Simulation summary

rutile TiO2 with 1 Al for Ti and 1 interstitial H in 8 formula units, lowest arrangement found, (110) film clamped to the lattice of SnO2, space group P1, the ideal rutile cell's axes a ≤ b, single domain at 0 K and fixed strain | LDA (remark: the same calculation in r2SCAN+rVV10 missed its lab check; the cell is polar, so this may be a frozen ferroelectric's response; undoped rutile TiO2 comes out much too soft) | permittivity between fields of ±1 MV/cm (normal to the film): 52.3 | polarization induced by 1 MV/cm (normal to the film, in the stiffer sense): 4.34 μC/cm² | energy density stored at 1 MV/cm (normal to the film, in the stiffer sense): 2.10 J/cm³